Crystal; Space group; Functional; Result
YScGa; P4/nmm; SCAN; average DOS within approximately ±0.2 eV of the Fermi level 1.192 states/eV per atom
Sr3GeO5; P-43m, No. 215; DFT-PBEsol; calculated band-gap energy 2.3 eV
Ag2HgSnS3Te; Cm; DFT-PBEsol; formation enthalpy -0.2 eV atom⁻¹
TaRu5Si4; P4/mmm, No. 123; DFT-HSE06; bulk modulus K 290 GPa